DFT results

| Formula | Case | Theory | r(Pt-F) at the TS, bond formed [Å] | Lower bound on the imaginary-mode wavenumber of the transition state [1/cm] |
|---|---|---|---|---|
| Pt(111) with 8.4 F/nm² on the terrace | etch step *PtF3 + *F → PtF4(g) (the Pt is an adatom, and takes F from the terrace), lateral cell area of 1.07 nm² | r2SCAN+rVV10 | 2.44 | 116 |